DFT results

Crystal & Space group & Case & Method & Remark & Result \\
\hline
MoVTi$_{2}$C$_{4}$ & #160 & Al incorporated on the Ti sublattice (Al$_{Ti}$) (site 1 of 2), substituted fraction x = 1/8 & HISS & doubtful: the cells may differ in a second way, such as a distortion that only some of them made, so their differences needn't come from the stated change & density of states within about 0.4 eV of the Fermi level 0.190 states/eV per atom \\
CuNi2TeO6 & R3 & - & r2SCAN+rVV10 & doubtful: the cells may differ in a second way, such as a distortion that only some of them made, so their differences needn't come from the stated change & density of states within about 0.4 eV of the Fermi level 0.300 states/eV per atom \\
PdCo$_{6}$ & #166 & Ni incorporated on the Co sublattice (Ni$_{Co}$) (site 1 of 3), x_Ni = 4.17% & PBEsol & - & density of states within about 0.4 eV of the Fermi level 1.067 states/eV per atom; spin polarisation near the Fermi level -64.74 %; net spin moment of the cell 40.41 μB; largest spin moment on one atom 1.786 μB \\
CoMn$_{3}$P$_{4}$ & #6 & - & PBEsol & - & density of states within about 0.4 eV of the Fermi level 0.789 states/eV per atom; spin polarisation near the Fermi level -10.94 %; largest spin moment on one atom 0.361 μB \\
CaBa$_{5}$ & #123 & - & r2SCAN+SOC & - & density of states within about 0.4 eV of the Fermi level 1.431 states/eV per atom \\
Zn$_{7}$Pt$_{4}$Ca$_{3}$ & #2 & Al incorporated on the Zn sublattice (Al$_{Zn}$) (next to 3 Pt and 5 Zn), substituted fraction x = 1/14 & PBEsol & - & density of states within about 0.4 eV of the Fermi level 0.391 states/eV per atom \\
Sc$_{4}$P$_{3}$Te & #194 & N incorporated on the P sublattice (N$_{P}$) (site 1 of 2), substituted fraction x = 1/18 & MS1 & - & density of states within about 0.4 eV of the Fermi level 0.258 states/eV per atom \\
SnZn$_{4}$Au$_{3}$Ba$_{2}$ & #21 & neutral Zn-on-Au antisite defect (Zn$_{Au}$) (4-fold site), 30 atoms per supercell & PBEsol & - & density of states within about 0.4 eV of the Fermi level 0.491 states/eV per atom \\
Al$_{3}$PtCa$_{2}$ & #166 & - & r²SCAN & - & density of states within about 0.4 eV of the Fermi level 0.418 states/eV per atom \\
ordered TiNiCuIn$_{0.5}$Al$_{0.5}$ & #115 & - & LDA & - & density of states within about 0.4 eV of the Fermi level 0.525 states/eV per atom \\
Fe2Si & P-3m1 & Ir substituting for Fe (next to 2 Fe and 6 Si), 1 in 24 & PBEsol & - & density of states within about 0.4 eV of the Fermi level 0.656 states/eV per atom; spin polarisation near the Fermi level 21.40 %; net spin moment of the cell 25.02 μB; largest spin moment on one atom 2.593 μB \\
Ti2CSb & R-3m & - & PBEsol & - & density of states within about 0.4 eV of the Fermi level 0.804 states/eV per atom \\
IrGe$_{4}$ & #152 & Y incorporated on the Ir sublattice (Y$_{Ir}$), substituted fraction x = 1/6 & r²SCAN & - & density of states within about 0.4 eV of the Fermi level 0.281 states/eV per atom \\
GaZr$_{2}$N & #194 & neutral Ga monovacancy (V$_{Ga}$), 32 atoms per supercell & r2SCAN+SOC & - & density of states within about 0.4 eV of the Fermi level 0.403 states/eV per atom \\
Al$_{4}$Ni$_{3}$Pt & #139 & In incorporated on the Al sublattice (In$_{Al}$), substituted fraction x = 1/16 & vdW-DF2 & - & density of states within about 0.4 eV of the Fermi level 0.427 states/eV per atom \\
Ga$_{2}$La$_{6}$NO & #225 & - & PBEsol & - & density of states within about 0.4 eV of the Fermi level 0.603 states/eV per atom \\
Fe2CoAl4 & I4/mmm & neutral Co-on-Al antisite, 28-atom cell & r²SCAN & doubtful: the average over energy may be far from the value at the Fermi level itself, and can even change the other way & density of states within about 0.4 eV of the Fermi level 0.568 states/eV per atom \\
Sn$_{5}$Pd$_{2}$Mg$_{4}$ & #10 & neutral Mg self-interstitial (Mg$_{i}$), 33 atoms per supercell & HSEsol & - & density of states within about 0.4 eV of the Fermi level 0.329 states/eV per atom \\
Mg2TiSn & P4/mmm & Cd substituting for Mg, 1 in 16 & r2SCAN+rVV10 & - & density of states within about 0.4 eV of the Fermi level 0.575 states/eV per atom \\
Ti$_{5}$Te$_{4}$ & #87 & Cu incorporated on the Ti sublattice (Cu$_{Ti}$) (12-fold site), substituted fraction x = 1/15 & PBEsol & - & density of states within about 0.4 eV of the Fermi level 0.781 states/eV per atom \\
GeTiTe$_{3}$ & - & freestanding sheet & r²SCAN & doubtful: a missing or small moment may come from starting with too little spin, or none & density of states within about 0.4 eV of the Fermi level 0.710 states/eV per atom \\
L12 Pt$_{3}$Ti & #221 & Au incorporated on the Ti sublattice (Au$_{Ti}$), x_Au = 11.1% & PBEsol & - & density of states within about 0.4 eV of the Fermi level 0.451 states/eV per atom \\
Ta$_{3}$Si & #82 & - & OFR2 & - & density of states within about 0.4 eV of the Fermi level 0.647 states/eV per atom \\
Sn$_{2}$TaS$_{2}$Se$_{4}$ & #156 & neutral Ta monovacancy (V$_{Ta}$), 36 atoms per supercell & r2SCAN+D3(BJ) & - & density of states within about 0.4 eV of the Fermi level 0.214 states/eV per atom \\